Simulation summary

HSE06 gives Ra₂Cd(PO₄)(P₂O₇) (space group Imm2, #44) a sizes of the largest moments within atomic spheres (O) of 0.36 μB.
r²SCAN predicts that Ba₂Cu₃O₆ (space group P2/m, #10) has a volume of 15.7 Å³ per atom.